DFT results

Calculations on Ta(C₂H₄)I₄* → TaI₄* + C₂H₄* on Al-terminated Al₃Ta(110) with rev-vdW-DF2 yield a breaking Ta-C bond distance at the TS of 3.39 Å, a ν‡ (magnitude of the imaginary frequency, fixed slab) of 30 cm-1, a Bader charge on the adsorbate in the transition state (net) of -2.63 e and a ΔE_ZPE‡ for the forward reaction of -0.02 eV.